tungsten molybdenum selenide (WMoSe<sub>4</sub>) in P-3m1, No. 164
functional: r²SCAN + SOC
remark: The undoped crystal's own electrons and holes change the coefficient by 10 μV/K or more up to 10¹⁸ per cm³ at 900 K, and the second set's often at heavier doping and lower temperature too. Those values hang on the gap, and on giving electrons and holes the same relaxation time. r2SCAN usually makes a gap too narrow. HSE06 gives these bands a gap of 1.31 eV
intrinsic S<sub>cc</sub>(600 K): -580 μV K⁻¹
intrinsic S<sub>cc</sub>(900 K): -208 μV K⁻¹

WMo<sub>2</sub>Te<sub>2</sub>Se<sub>4</sub> in P3m1, No. 156
functional: r²SCAN + SOC
remark: The undoped crystal's own electrons and holes change the coefficient by 10 μV/K or more up to 10¹⁹ per cm³ at 600 K and up to 10²⁰ at 900 K, and the second set's often at heavier doping and lower temperature too. Those values, of which some even have their sign reversed, hang on the gap, and on giving electrons and holes the same relaxation time. r2SCAN usually makes a gap too narrow. HSE06 gives these bands a gap of 0.69 eV
intrinsic S<sub>cc</sub>(600 K): -927 μV K⁻¹
intrinsic S<sub>cc</sub>(900 K): -664 μV K⁻¹

LaAsS in Pnma, No. 62
functional: HSE06 + SOC
b-axis Seebeck coefficient α<sub>b</sub> (undoped, T = 300 K): -45 μV K⁻¹
b-axis Seebeck coefficient α<sub>b</sub> (undoped, T = 600 K): -51 μV K⁻¹
b-axis Seebeck coefficient α<sub>b</sub> (undoped, T = 900 K): -50 μV K⁻¹

potassium silver vanadium sulfide (K<sub>2</sub>AgVS<sub>4</sub>) in Fddd, No. 70
functional: r²SCAN + SOC
b-axis Seebeck coefficient α<sub>b</sub> (undoped, T = 900 K): 333 μV K⁻¹

CaYCuTe<sub>2</sub>Se in Cmcm, No. 63
functional: r²SCAN + SOC
remark: The undoped crystal's own electrons and holes change the coefficient by 10 μV/K or more up to 10¹⁹ per cm³ at 900 K, and the second set's often at heavier doping and lower temperature too. Those values hang on the gap, and on giving electrons and holes the same relaxation time. r2SCAN usually makes a gap too narrow. HSE06 gives these bands a gap of 1.01 eV
intrinsic Seebeck coefficient along the a axis at room temperature: -198 μV K⁻¹
b-axis Seebeck coefficient α<sub>b</sub> (undoped, T = 300 K): 168 μV K⁻¹

Ag<sub>2</sub>CuSbS<sub>4</sub> in I-42m, No. 121
functional: HSE06 + SOC
Seebeck coefficient at zero doping and T = 600 K: -324 μV K⁻¹
Seebeck coefficient at zero doping and T = 900 K: -215 μV K⁻¹

Ti2FeNiSb2 in R3m
functional: HSE06 + SOC
intrinsic Seebeck coefficient along the a axis at 900 K: 210 μV K⁻¹
intrinsic S<sub>cc</sub>(900 K): 305 μV K⁻¹

tin tantalum sulfide (SnTa<sub>3</sub>S<sub>6</sub>) in P6<sub>3</sub>/mcm, No. 193
functional: r²SCAN + SOC
remark: The undoped crystal's own electrons and holes change the coefficient by 10 μV/K or more up to 10²¹ per cm³ at 300 K, up to 10²¹ at 600 K and up to 10²¹ at 900 K, and the second set's often at heavier doping and lower temperature too. Those values hang on the overlap, and on giving electrons and holes the same relaxation time. r2SCAN can close a real gap. HSE06 gives these bands no gap
intrinsic S<sub>cc</sub>(300 K): 8 μV K⁻¹

zinc indium sulfide (Zn<sub>2</sub>In<sub>2</sub>S<sub>5</sub>) in P6<sub>3</sub>mc, No. 186
functional: r²SCAN + SOC
remark: The undoped crystal's own electrons and holes change the coefficient by 10 μV/K or more up to 10¹⁹ per cm³ at 600 K and up to 10¹⁹ at 900 K, and the second set's often at heavier doping and lower temperature too. Those values, of which some even have their sign reversed, hang on the gap, and on giving electrons and holes the same relaxation time. r2SCAN usually makes a gap too narrow. HSE06 gives these bands a gap of 0.85 eV
intrinsic S<sub>cc</sub>(300 K): -694 μV K⁻¹
intrinsic S<sub>cc</sub>(600 K): -384 μV K⁻¹

CaYCuSeS2 in #63
functional: HSE06 + SOC
intrinsic Seebeck coefficient along the a axis at 900 K: -409 μV K⁻¹
b-axis Seebeck coefficient α<sub>b</sub> (undoped, T = 900 K): -918 μV K⁻¹
intrinsic S<sub>cc</sub>(900 K): 246 μV K⁻¹

lanthanum silver titanium oxide (LaAgTiO<sub>4</sub>) in P4/nmm, No. 129
functional: r²SCAN + SOC
intrinsic Seebeck coefficient along the a axis at 900 K: -491 μV K⁻¹
intrinsic S<sub>cc</sub>(900 K): -868 μV K⁻¹

potassium zinc arsenide (K<sub>4</sub>ZnAs<sub>2</sub>) in R-3m, No. 166
functional: r²SCAN + SOC
remark: The undoped crystal's own electrons and holes change the coefficient by 10 μV/K or more up to 10¹⁸ per cm³ at 900 K, and the second set's often at heavier doping and lower temperature too. Those values hang on the gap, and on giving electrons and holes the same relaxation time. r2SCAN usually makes a gap too narrow. HSE06 gives these bands a gap of 1.41 eV
intrinsic Seebeck coefficient along the a axis at 600 K: -816 μV K⁻¹
intrinsic S<sub>cc</sub>(600 K): -941 μV K⁻¹